Computed values

We ran r2SCAN+rVV10 on rescaled rev-vdW-DF2 geometries on Mo(100) with one top-layer Mo atom replaced by Nb (remark: the same calculation in rev-vdW-DF2 missed its lab check on pure metals; a whole plane shifted sideways, so it may depend on the slab's size) and found that its formation energy of substitutional Nb on the Mo site (referenced to the elemental solids) is -0.56 eV and its ΔE_seg (this site minus the equivalent site at 4.6 Å depth) is -0.34 eV.
When an O atom (bonded to 2 In and 2 Ga; 2.50 Å from the defect) at an O vacancy with one H 2.1 Å away (charge -1; as H on metal; the missing O was bonded to 1 In and 3 Zn; the metals nearest to the vacant site are Zn at 1.6 Å, Zn at 1.9 Å, In at 2.0 Å, Zn at 2.7 Å and Zn at 3.3 Å) in amorphous indium gallium zinc oxide with an atomic ratio of In:Ga:Zn = 3:1:1 is calculated with r2SCAN (remark: such values missed their lab check; a learned potential made the glass; it may ionize in a larger cell; metals trap two of the electrons, and in HSE06 such forms are almost never as stable as charge +1), the ¹⁷O quadrupolar coupling constant C_Q is 2.31 MHz and the EFG tensor asymmetry is 0.34.